Within r2SCAN+rVV10, the etch step (*Ge)(*Si)GeCl2 + Cl(g) → (*Ge)GeCl3 + *Si• (Cl• breaking the Ge-Si back bond, from the Ge side; once the site has reacted with 1 Cl2) on Si0.5Ge0.5(100)-(2×1) slab with every dimer atom bonded to a single Cl (at a site where one Ge atom starts bonded to Cl at 2.18, Cl at 2.27, Si at 2.44, Ge at 2.53 Å, 1.22 nm² cell) (remark: includes the strain of a crowded layer; one random arrangement of the alloy; the saddle may be that of another motion) is found to have a zero-point correction to the activation barrier (from the adsorbed state) of 0.00 eV.
The etch step (*O)2Si(OH)2 + HF(g) + NH3(g) → (*O)2SiF(OH) + H2O(g) + NH3(g) (HF replacing OH, with NH3 as the proton's relay) on a-SiO2 with 4.1 OH/nm² (four-coordinate silicon site, initial bond distances to oxygen 1.60, 1.63, 1.64 and 1.64 Å, 1.45 nm² cell) was studied in r2SCAN+rVV10 (remark: one patch of a glass that a learned potential made; one site of one small amorphous model; the surface is metastable, as it has a lower form), where its zero-point correction to the activation barrier (from the adsorbed state) equals 0.04 eV, its zero-point correction to the transition-state energy (relative to the separated reactants) equals 0.21 eV and its zero-point correction to the reaction energy (from the separated reactants to the separated products) equals 0.00 eV.
Within r2SCAN+rVV10, the reaction C2H2(g) → C2H2* (addition to dangling bonds; one C atom bonds to each site) at the two atoms of one dimer (bare Si and bare Si) on otherwise Cl-terminated Si(001)-(2×1) (periodic cell with a 2.36 nm² cross section) is found to have a zero-point correction to the activation barrier (from the adsorbed state) of -0.01 eV, a zero-point correction to the transition-state energy (relative to the separated reactants) of 0.01 eV, a zero-point correction to the adsorption energy before reaction of 0.02 eV and a zero-point correction to the reaction energy (from the separated reactants to the product) of 0.14 eV.
The reaction SiH2(NHtBu)2 → SiH2(NHtBu)* + NHtBu* (dissociative adsorption) on bare α-Al2O3(0001) (periodic cell with a 1.37 nm² cross section) was studied in r2SCAN+rVV10, where its zero-point correction to the activation barrier (from the adsorbed state) equals -0.06 eV and its zero-point correction to the transition-state energy (relative to the separated reactants) equals 0.05 eV.
Within r2SCAN+rVV10, the etch step (*N)3Si(NH2) + HF(g) + HF(g) → (*N)3SiF + HF(g) + NH3(g) (HF replacing NH2, with a second HF as the proton's relay) on β-Si3N4(10-10) with 4.5 NH2 and 4.5 NH per nm² (1.32 nm² cell) (remark: the saddle covers only a later part of the step; the saddle covers only part of the step) is found to have a zero-point correction to the activation barrier (from the adsorbed state) of 0.04 eV and a zero-point correction to the transition-state energy (relative to the separated reactants) of 0.21 eV.
Within r2SCAN+rVV10, the reaction Al(CH3)3(g) → Al(CH3)2* + CH3* (dissociative adsorption; Al(CH3)2 goes to the N atom and CH3 to the In atom) at two bonded surface atoms (bare In and bare N) on clean (11-20) face of InN (1.40 nm² slab cell) (remark: the saddle covers only part of the step; the saddle may be that of another motion) is found to have a zero-point correction to the activation barrier (from the adsorbed state) of -0.07 eV and a zero-point correction to the transition-state energy (relative to the separated reactants) of 0.02 eV.
The reaction InMe3 → InMe2* + Me* (dissociative adsorption) on bare wurtzite ZnO(10-10) (1.34 nm² cell) was studied in r2SCAN+rVV10, where its zero-point correction to the activation barrier (from the adsorbed state) equals -0.03 eV, its zero-point correction to the transition-state energy (relative to the separated reactants) equals -0.02 eV, its zero-point correction to the adsorption energy before reaction equals 0.01 eV and its zero-point correction to the reaction energy (from the separated reactants to the product) equals -0.01 eV.
The ligand transfer O* + CF4 → O-CF3* + F*, which hands F to a top Ti atom (originally bonded to 5 O) on bare anatase TiO2(101) (1.55 nm² cell) was studied in r2SCAN+rVV10, where its zero-point correction to the activation barrier (from the adsorbed state) equals -0.05 eV, its zero-point correction to the transition-state energy (relative to the separated reactants) equals -0.03 eV, its zero-point correction to the adsorption energy before reaction equals 0.02 eV and its zero-point correction to the reaction energy (from the separated reactants to the product) equals 0.02 eV.
The reaction I* + H* → HI(g) (recombinative desorption) at two bonded surface atoms (Ge-I and Ge-H) on Ge(110) surface with its remaining dangling bonds terminated by H (1.36 nm² slab cell) was studied in r2SCAN+rVV10, where its zero-point correction to the activation barrier equals -0.08 eV and its zero-point correction to the reaction energy (to the separated products) equals -0.09 eV.
The reaction ZnEt2 → ZnEt* + Et* (dissociative adsorption) on bare Cu(110) (1.08 nm² cell) was studied in r2SCAN+rVV10, where its zero-point correction to the activation barrier (from the adsorbed state) equals -0.03 eV, its zero-point correction to the transition-state energy (relative to the separated reactants) equals -0.05 eV, its zero-point correction to the adsorption energy before reaction equals -0.03 eV and its zero-point correction to the reaction energy (from the separated reactants to the product) equals -0.03 eV.